We ran r2SCAN+rVV10 on rhombohedral CaMgC2O6 (10-14)/cubic barium telluride (100) and found that its separation work is 0.648 J m-2, its shortest nearest-neighbor distance across the interface is 2.71 Å and its interfacial dipole energy is 0.151 eV.
When trigonal Mg4Ta2O9 (0001)/cubic cadmium telluride (111)A, coincidence cell 2 is calculated with r2SCAN+rVV10, the separation work is 0.598 J m-2, the shortest nearest-neighbor distance across the interface is 2.53 Å and the interfacial dipole energy is -1.06 eV.
When P-31m CaSb2O6(11-20) on R-3m BaTiF6(11-20) is calculated with r2SCAN+rVV10 with HSE06 band edges, the E_v(CaSb2O6) - E_v(BaTiF6) is 2.22 eV and the E_c(CaSb2O6) - E_c(BaTiF6) is 0.383 eV.
When Cd2Sn2As3N in C2 is calculated with r²SCAN, the theoretical density is 5.95 g/cm³, the energy relative to the most stable decomposition products is 108 meV per atom, the cohesion energy is 2.81 eV/atom and the D(E_F) is 0.00 per eV per atom.
When trigonal zirconium disulfide (0001)/hexagonal YCuO2 (11-20) is calculated with r2SCAN+rVV10, the separation work is 0.663 J m-2, the shortest nearest-neighbor distance across the interface is 2.47 Å and the interfacial dipole energy is 1.35 eV.
We ran r2SCAN+rVV10 on hcp erbium (0001)/orthorhombic zinc orthostannate (101) [spinel (111)] and found that its shortest nearest-neighbor distance across the interface is 2.13 Å and its interfacial dipole energy is 0.280 eV.
When palmierite-type strontium orthovanadate (01-12)/cubic strontium oxide (100) is calculated with r2SCAN+rVV10, the separation work is 0.715 J m-2, the shortest nearest-neighbor distance across the interface is 2.44 Å and the interfacial dipole energy is 0.302 eV.
When Fm-3m Al(100) on P-3m1 BaMg2P2(10-11), fit 3 is calculated with r2SCAN+rVV10, the shortest nearest-neighbor distance across the interface is 2.40 Å and the interfacial dipole energy is 1.68 eV.